DFT results

compound  method  remark  result
the reaction Ru(CH3)(CO)2* → Ru(CO)2* + CH3* on Ru(0001)  harmonic transition-state theory on optB88-vdW//rev-vdW-DF2  the same calculation in rev-vdW-DF2 missed its lab check on barriers; no saddle, as the path falls straight to the products  log10 of the forward rate coefficient in s⁻¹ at 200 °C 7.6; log10 of the forward rate coefficient in s⁻¹ at 300 °C 8.6; log10 of the forward rate coefficient in s⁻¹ at 400 °C 9.2; log10 of the reverse rate coefficient in s⁻¹ per surface site at 300 °C, for unit coverages of the reacting species 6.6
TiBr$_{4}$(ads) → TiBr$_{3}$(ads) + Br(ads) on TiN(100) with mixed N/Ti termination  harmonic transition-state theory on rev-vdW-DF2  this method missed its lab check on barriers  log10 of the forward rate coefficient in s⁻¹ at 200 °C 2.6; log10 of the forward rate coefficient in s⁻¹ at 300 °C 4.5; log10 of the forward rate coefficient in s⁻¹ at 400 °C 5.7; log10 of the reverse rate coefficient in s⁻¹ per surface site at 300 °C, for unit coverages of the reacting species 9.9; log10 of the reaction probability per incident gas molecule at 300 °C 0.0